First-principles data

According to r²SCAN, Hf2TeSe [#7] has a formation energy from the elements of -0.96 eV per atom.
According to RPA@r2SCAN, the cesium iridium sulfide CsIrS2 [#160] has a formation energy from the elements of -0.85 eV per atom.
At the r2SCAN+rVV10 level, CsRbHfCl4Br2 [#119] shows a formation energy from the elements of -2.29 eV per atom.
At the LDA level, cubic antiperovskite K3OI shows a formation energy from the elements of -1.51 eV per atom.
According to optB86b-vdW, CaLaCu intermetallic [#63] (remark: doubtful: it includes the strain energy of another functional's geometry) has a formation energy from the elements of -0.09 eV per atom.
At the MS-B86bl level, KMg2BO3Cl2 [R32] shows a formation energy from the elements of -2.35 eV per atom.
At the r2SCAN+SOC level, In3GaP3Sb [#25] shows a formation energy from the elements of -0.31 eV per atom.
According to PET-MAD-S 1.6 (machine-learned potential), AgHg2Ga intermetallic [#160] has a formation energy from the elements of 0.11 eV per atom.
At the r²SCAN level, the lead tin sulfide Pb4SnS5 [#12] shows a formation energy from the elements of -0.63 eV per atom.
According to LDA, the molybdenum tin platinum selenide MoSnPt2Se8 [#10] (remark: doubtful: it includes the strain energy of another functional's geometry) has a formation energy from the elements of -0.31 eV per atom.
At the r2SCAN+rVV10 level, SrCaSn2TeS3 [#6] shows a formation energy from the elements of -1.33 eV per atom.
At the PBEsol level, the platinum silver boride Pt2AgB [#65] shows a formation energy from the elements of -0.03 eV per atom.
According to PBEsol, ZrTiGe2Te2 [P4mm] has a formation energy from the elements of -0.75 eV per atom.
At the PET-OMat-S (machine-learned potential) level, the yttrium scandium boride YScB4 [#191] shows a formation energy from the elements of -0.69 eV per atom.
According to r²SCAN, HgZn4Se3Te2 [#44] has a formation energy from the elements of -0.61 eV per atom.
According to LDA, the cadmium tin bromide CdSn2Br6 [#12] (remark: doubtful: it includes the strain energy of another functional's geometry) has a formation energy from the elements of -1.04 eV per atom.